DFT results

YScO$_3$ (Pnma), Sc 2p3/2 core electrons
functional: HSE06 hybrid DFT
core-level binding energy referenced to the VBM: 397.41 eV